Computed values

According to PBEsol, rutile O2Sn (#136) ((001) plane strained biaxially by +2%) has a minimum optical phonon frequency ω_min at the Γ point (imaginary modes negative) of 120.5 cm-1.
At the MACE-MPA-0 (machine-learned potential) level, BaFe2HfO6 (#123) shows a volume of 12.0 Å3/atom.
According to GLLB-SC, moissanite-6H (CSi) (under uniaxial strain of +1% in the [11-20] direction) has a hole conductivity effective mass (directional harmonic mean) of 0.612 mₑ. Experimentally, CSi (6H, P63mc) has a hole mass of 1 m_e (p-type, Hall measurements).
According to LAK, ordered In0.5Ga0.5S0.25Se0.75 (#160) has a hole conductivity effective mass (directional harmonic mean) of 0.289 mₑ.